At the HSE06 level, LaInTe2 (Amm2) shows a volume of 31 Å³/atom.